Calculated properties

At the HSE06 level, the N_O–Ta_Zr pair in monoclinic ZrO₂ (No. 14) (charge +1, spin 1/2, on the O site with 3 Zr at a mean 2.09 Å, about C1 symmetry, nucleus: O with 3 Zr at 2.03 to 2.18 Å, 2.81 Å from the atom with the most spin) (remark: this charge is never the stable one) shows a principal ¹⁷O hyperfine value (smallest in size) of -4.13 MHz, a principal ¹⁷O hyperfine value (middle in size) of -4.42 MHz, a principal ¹⁷O hyperfine value (largest in size) of -18.8 MHz and a core-polarization part of the isotropic ¹⁷O hyperfine coupling of 3.92 MHz.
According to PBEsol on HSE06 geometries, the In_Ga–Zn_Ga pair in beta-Ga₂O₃ (No. 12) (charge 0, spin 1/2, on the Ga site with 4 O at a mean 1.84 Å and the Ga site with 6 O at a mean 2.00 Å, about Cs symmetry, nucleus: Ga with 6 O at 1.92 to 2.08 Å, 2.05 Å from the atom with the most spin, mean of 2 alike) (remark: the isotropic part lacks core polarization) has an isotropic ⁶⁹Ga hyperfine coupling a of -49.1 MHz and an axial ⁶⁹Ga hyperfine coupling b (A∥ = a + 2b) of -0.62 MHz.
According to PBE0-D3(BJ)//ωB97X-D3(BJ), the tert-butyl-cation channel of electron-impact ionization of gaseous Sb(tBu)Cl₂, e⁻ + Sb(tBu)Cl₂ → SbCl₂ + (CH3)3C⁺ + 2 e⁻ (remark: not checked against measurements) has a thermochemical threshold energy at 0 K of 8.88 eV.
At the r²SCAN level, Ta at the coincidence interface of Ir(111) with bcc Ta(110) (energetically most stable site, one solute per 0.77 nm², matched 6:5 in surface cells, 19.5° rotated, Ta at 0.8% and -1.3% strain) (remark: an idealized interface, with no sites tried inside the Ta) shows a shortest Ta-Ir distance from the solute of 2.68 Å, a Bader charge of the Ta solute of 1.76 e and a Voronoi volume of the Ta solute of 14.5 Å³.
According to transition-state theory with Eckart tunneling on PBE0-D3(BJ)//ωB97X-D3(BJ), the gas-phase abstraction pathway from AlH(CH₃)₂ + Br to AlH(CH₂)(CH₃) + HBr (remark: the pair may be trapped as a complex) has a log10 of the rate constant in cm³ molecule⁻¹ s⁻¹ (100 °C, high-pressure limit) of -14.5, a log10 of the rate constant in cm³ molecule⁻¹ s⁻¹ (200 °C, high-pressure limit) of -13.6, a log10 of the rate constant in cm³ molecule⁻¹ s⁻¹ (300 °C, high-pressure limit) of -13.0 and a log10 of the rate constant in cm³ molecule⁻¹ s⁻¹ (400 °C, high-pressure limit) of -12.6.
At the RPBE on r2SCAN geometries level, an Y_Au center in Au (No. 225) (remark: not checked against measurements) shows a solution energy (against bulk Y) of -2.43 eV.
According to HSE06, the O_C–V_C pair in cubic diamond (C) (spin state with total moment 3 μB for defect charge -1 and 2 μB for defect charge -2) (remark: the spin is unsure; a lower electronic state was found; such values missed their lab check) has a relaxation energy (charge -1, from the geometry of charge -2) of 0.27 eV, a Huang Rhys factor (charge -1, from the geometry of charge -2) of 3.9, an effective phonon energy (charge -1, along the -1/-2 configuration coordinate) of 68 meV, a relaxation energy (charge -2, from the geometry of charge -1) of 0.26 eV, a Huang Rhys factor (charge -2, from the geometry of charge -1) of 3.8 and an effective phonon energy (charge -2, along the -1/-2 configuration coordinate) of 67 meV.
According to RPBE on rescaled r2SCAN geometries, an additional F atom in a-TaC (in one cell, at the highest saddle of the easiest endless path, with nearby atoms Ta 2.13, Ta 2.16, C 2.27, Ta 2.27, C 2.32, Ta 2.34, Ta 2.67 Å away, without zero-point energy) (remark: not checked against measurements; for H in metallic glasses such barriers are mostly above the measured ones; a learned potential made the glass) has an activation energy of permeation (per atom, from F2 gas) of -0.31 eV.
According to optB88-vdW//rev-vdW-DF2, the elementary step cyclo[C(CH₃)N(CH₃)SiHN(CH₃)]* → cyclo[C(CH₃)N(CH₃)SiN(CH₃)]* + H* on the Ni(111) surface (remark: the same calculation in rev-vdW-DF2 missed its lab check; the barrier may be far too high, as the top wasn't joined to the reactant; no saddle, as the path falls straight to the products) has an energy of the proposed path's top above the adsorbed reactant of 0.34 eV.
At the r2SCAN+rVV10 with HSE06 band edges level, Ag on Sb's site in orthorhombic Sb2Se3 (Pnma) (on the 4c site with 6 Se neighbours at a mean 2.95 Å) (remark: less sure for a partly filled d or f shell; a charge may not be stable) shows a transition level above valence band (+1/0) of 0.20 eV and a transition level below conduction band (+1/0) of 1.21 eV.
According to HSE06 on r2SCAN geometries, a Ga atom (bonded to 4 O and 1 H; to 4 O without the defect; 1.84 Å from the defect) at an O vacancy holding one H (charge -1; as H on metal; the missing O was bonded to 1 Ga and 3 Zn; nearest metals Ga at 1.6 Å, Zn at 1.8 Å, Zn at 2.1 Å, Zn at 2.7 Å and Ga at 3.2 Å) in amorphous Ga-Zn oxide (Ga:Zn = 1:5) (remark: such values missed their lab check; a learned potential made the glass; metals trap two of the electrons, and in HSE06 such forms are almost never as stable as charge +1) has a quadrupole coupling C_Q of ⁷¹Ga of -6.4 MHz.
According to HSE06, Nb on Hf's site next to Sn on Hf's site in monoclinic HfO2 (P21/c) (charge -2, spin 1/2, about C1 symmetry, nucleus: O with 3 Hf at 2.07 to 2.32 Å and 1 Nb at 2.27 Å, 2.27 Å from the atom with the most spin) has a principal ¹⁷O hyperfine value (smallest in size) of 1.87 MHz, a principal ¹⁷O hyperfine value (middle in size) of 3.84 MHz, a principal ¹⁷O hyperfine value (largest in size) of -7.05 MHz and a core-polarization part of the isotropic ¹⁷O hyperfine coupling of 1.26 MHz.
According to PBEsol, the band of the bend of OH bonded to Si (mixed with the Si-O stretch of OH bonded to Si; motion of the slab's own bonds; 2 modes per cell) at the reacting site before the step O-H* + Mo(NMe2)4 → O-Mo(NMe2)3* + HNMe2 on α-cristobalite SiO2(101) with 4.9 single silanols per nm² (1.6 nm² cell) (remark: not checked against measurements; rough, from few k-points) has an infrared intensity (per cell, summed over both in-plane directions) of 190 km/mol.
According to BEEF-vdW on rev-vdW-DF2 geometries, an ordered monolayer of the sulfonic acid C6H6O3S (R-SO3H → RSO3* + ½ H2, R = phenyl) on clean (110) facet of NiAl (4.33 molecules/nm², 2 per cell) (remark: not checked against measurements) has a reaction energy per molecule (from the uncoated surface and the gas, negative if favourable) of -1.45 eV and a work function of the uncoated surface of 4.89 eV.
According to r2SCAN+rVV10, the etch step *TaCl2 + *Cl → TaCl3(g) (the Ta is an adatom, and takes Cl from the terrace) on Ta(110) + 4.9 Cl nm⁻² (terrace) (lateral cell area of 1.23 nm²) has a zero-point correction to the activation barrier of -0.01 eV and a zero-point correction to the reaction energy (to the separated products) of -0.03 eV.
According to r2SCAN on HSE06 geometries, Si on Al's site next to Si on Al's site in α-Al2O3 (R-3c) (charge +1, spin 1/2, about C1 symmetry, nucleus: Si with 3 O at 1.70 to 1.73 Å, part of the defect and with the most spin) (remark: this charge is never the stable one) has a net spin on the atom (in its Voronoi cell) of 0.522 electrons.
According to rev-vdW-DF2, an ordered monolayer of the amine C18H39N (R-NH2 → RNH2*, R = octadecyl) on bare tetragonal SrTiO3(001), TiO2-ended (4.95 molecules/nm², 3 per cell) (remark: this kind of calculation missed its lab check) has a monolayer thickness (from the uncoated surface's top atom to the molecules', not counting H) of 21.6 Å.
At the PBE0-D3(BJ)//ωB97X-D3(BJ) level, the gas-phase ligand exchange MoOF4 + Al(N(CH3)2)3 → MoO(N(CH3)2)F3 + Al(N(CH3)2)2F (remark: not checked against measurements) shows a reaction enthalpy at 298 K of -101.4 kJ/mol.
At the B2GP-PLYP-D3(BJ)//ωB97X-D3(BJ) level, gaseous Pd(NH2)(hfac) (name: amido(hexafluoroacetylacetonato)palladium) shows an electronic energy of the triplet relative to the singlet of 0.39 eV.
At the LAK ΔSCF on r2SCAN geometries level, an O atom (of a hydroxyl; neighbours In at 2.15 Å (which has 6 O), In at 2.20 Å (6 O), In at 2.29 Å (6 O); H at 0.978 Å; 0.98 Å from the defect) at interstitial H (charge -1; as a hydroxyl; nearest metals In at 2.6 Å, In at 2.7 Å, In at 2.7 Å, In at 2.7 Å and In at 2.9 Å) in In₂O₃ in the amorphous state (remark: a learned potential made the glass; it may ionize in a larger cell; metals trap two of the electrons, and in HSE06 such forms are almost never as stable as charge +1; without the cell's charged background, about 0.2 eV higher per unit of positive charge) shows a core-level O 1s binding-energy shift (relative to its element's mean in the defect-free film) of 2.01 eV.
According to HSE06, a Mn_Ge center in diamond-cubic Ge (No. 227) (at the measured lattice, charge -2, spin 5/2, about Td symmetry, nucleus: Ge with 4 Ge at 2.43 to 2.46 Å, 3.99 Å from the atom with the most spin, mean of 12 alike) (remark: the isotropic part lacks core polarization) has an isotropic ⁷³Ge hyperfine coupling a of -2.77 MHz and an axial ⁷³Ge hyperfine coupling b (A∥ = a + 2b) of -0.11 MHz.
At the ωB97M-V//ωB97X-D3(BJ) level, the gas-phase reaction HfCp2Cl2 + cyclo[OSiH2OSiH2] → Hf(OSiH2OSiH2(cyclo[CHCHCHCHCH]))CpCl2 (second reactant: a molecular model of a siloxane ring of two Si; surface modeled: silica) (remark: not checked against measurements) shows an activation enthalpy at 298 K (from separated reactants, singlet path) of 58.1 kJ/mol.
According to r²SCAN, a Zn atom (bonded to 4 O; 3.12 Å from the defect) at an O vacancy (charge +2; the missing O was bonded to 2 In and 1 Ga; nearest metals Ga at 2.0 Å, In at 2.4 Å, In at 2.4 Å, Zn at 3.1 Å and Ga at 3.3 Å) in amorphous In-Ga-Zn-O (In:Ga:Zn = 2:1:2) (remark: not checked against measurements; a learned potential made the glass; without the cell's charged background, about 0.2 eV higher per unit of positive charge; with the core hole its sign may differ) has an initial-state Zn 1s binding-energy shift (relative to its element's mean in the defect-free film) of 0.19 eV and an initial-state Zn 1s binding-energy shift (relative to the same atom without the defect) of 0.33 eV.
According to detailed balance with unit sticking on optB88-vdW//rev-vdW-DF2, CH3NC(CH3)NCH2 adsorbed on Al/Cu-terminated η2-CuAl(001) (axes b < c < a) (remark: the same calculation in rev-vdW-DF2 missed its lab check on binding energies) has a log10 of the desorption rate constant in s⁻¹ (200 °C) of -19.8, a log10 of the desorption rate constant in s⁻¹ (300 °C) of -12.9 and a log10 of the desorption rate constant in s⁻¹ (400 °C) of -8.1.
At the HSE06 on r2SCAN geometries level, a Ga atom (bonded to 4 O; 3.30 Å from the defect) at an O vacancy holding one H (charge +1; as H on metal; the missing O was bonded to 1 Ga and 3 Zn; nearest metals Ga at 1.8 Å, Zn at 2.0 Å, Zn at 2.3 Å, Zn at 2.8 Å and Ga at 3.4 Å) in amorphous In-Ga-Zn-O (In:Ga:Zn = 1:3:6) (remark: such values missed their lab check; a learned potential made the glass) shows a quadrupole coupling C_Q of ⁷¹Ga of 15.4 MHz.
At the r2SCAN with semicore states level, an O atom (bonded to 2 Ga and 1 Zn at 1.84 to 2.00 Å) in a-GaZnO (Ga:Zn = 1:2) (undefected host, quenched structure no. 3) (remark: such values missed their lab check; a learned potential made the glass) shows a quadrupole coupling C_Q of ¹⁷O of 5.63 MHz.
According to ωB97M-V//r2SCAN+rVV10 with a CCSD(T) cluster correction, the ligand transfer F* + GeCl4 → Cl* + GeFCl3, which hands Cl to a top Si atom (originally bonded to 3 N and 1 F) on β-phase Si₃N₄(0001) with surface densities of 6.0 nm⁻² for fluorine and 6.0 nm⁻² for NH (lateral cell area of 1.50 nm²) (remark: r2SCAN+rVV10 missed its lab check on barriers) has an activation barrier (from the adsorbed state) of 2.79 eV, a transition-state energy (relative to the separated reactants) of 2.37 eV, a reverse barrier (from the adsorbed products) of 2.14 eV and an overall barrier (largest rise from any state to a later one, desorption included) of 2.79 eV.
According to HSE06, an O vacancy near the interface of amorphous Al₂O₃ on bixbyite In₂O₃(001) (5.1 Å deep in the a-Al₂O₃ layer measured from interface 2, bonded to 3 Al) (remark: one site in one model; one charge is only metastable; this method missed its lab check; includes rebonding) has a vertical level above valence band of bixbyite In2O3 (charge 0 to +1) of 1.68 eV, a relaxation energy after the vertical transition (charge 0 to +1) of 2.01 eV and a mass-weighted displacement ΔQ between the charge states (+1/0) of 4.2 amu^½ Å.
According to HSE06, an O vacancy with added F near the interface of Al2O3 on In-terminated InAs(001) (0.4 Å into the amorphous Al2O3 from interface 1, the upper cation-terminated (001) face of InAs against Al2O3) (remark: one site in one model; shallow levels aren't counted; includes a wider rearrangement of the stack) has a stable charge across the gap of InAs of 1 e.
According to HISS + one-dimensional multiphonon theory with HSE06 coupling, Bi on La's site in hexagonal La2O3 (P-3m1) (net spin 1 μB at charge +1 and 0 μB at charge 0) (remark: one charge is never the lowest (negative U); the host also self-traps holes; from an extrapolated curve; near or past the s-wave limit, so it only shows fast capture; such values missed their lab check badly, and real capture can be far faster) has a direct multiphonon capture cross-section at 300 K (hole capture at charge 0) of 1.3e-14 cm².
At the PBEsol level, the band of the antisymmetric N-H stretch of NH2 bonded to Mo and N (one mode per cell) at the reacting site after the step N2H4 → NHNH2* + H* (N2H4 dissociates at a bond to H) on Mo(110), with half a layer of O in threefold hollows (2×1) (1.1 nm² cell) (remark: such values missed their lab check in r2SCAN+rVV10; the product may have lower forms) shows a harmonic wavenumber of 3355 cm-1.
At the r2SCAN+rVV10//rev-vdW-DF2 level, the reaction Ru(PF3)3* → Ru(PF3)2* + PF3* on Al/Ru-terminated RuAl(110) (remark: this method puts whole depositions too far uphill; a pose with a barely broken bond is lower; the slab's lower magnetic state isn't used) shows a reaction energy (each species adsorbed separately) of -0.62 eV.